DFT results

HSE06 ΔSCF on r²SCAN geometries gives Sc on Ga's site next to interstitial F in wurtzite GaN (space group P63mc) (charge -1, atom: Sc with 1 F at 1.97 Å and 4 N at 2.09 to 2.15 Å, part of the defect) (remark: such values missed their lab check, which had only other elements) a core-level Sc 2p binding-energy shift (relative to Sc on Ga's site at charge 0) of -0.30 eV.

r²SCAN+rVV10 on rescaled rev-vdW-DF2 geometries gives a substitutional Rh impurity at a lattice site 4.6 Å beneath the (10-10) surface of Ru (remark: the same calculation in rev-vdW-DF2 missed its lab check on pure metals) a substitution energy (Rh taken from solid Rh, Ru returned to solid Ru) of -0.06 eV.

r²SCAN gives an O atom (bonded to 2 In and 2 Zn; 3.75 Å from the defect) at interstitial H (charge -1; as a hydroxyl; nearest metals Zn at 2.2 Å, In at 2.3 Å, In at 2.4 Å, In at 2.6 Å and Zn at 2.7 Å) in indium zinc oxide (amorphous, 2 In per 1 Zn) (remark: such values missed their lab check; a learned potential made the glass; it may ionize in a larger cell; metals trap two of the electrons, and in HSE06 such forms are almost never as stable as charge +1; includes a lasting rearrangement of the glass) a quadrupole coupling C_Q of ¹⁷O of 6.01 MHz and a field-gradient asymmetry η of 0.54.

harmonic transition-state theory on r²SCAN+rVV10//rev-vdW-DF2 gives the elementary step CHCHCCHC* → CHCHCCC* + H* on the Al/Cu-terminated η2-CuAl(001) surface, with cell axes ordered b < c < a (remark: the same calculation in rev-vdW-DF2 missed its lab check on barriers) a log10 of the forward rate constant in s⁻¹ (200 °C) of -3.1, a log10 of the forward rate constant in s⁻¹ (300 °C) of -0.2, a log10 of the forward rate constant in s⁻¹ (400 °C) of 1.9 and a log10 of the backward rate constant in s⁻¹ (300 °C, per site at unit coverages) of 3.0.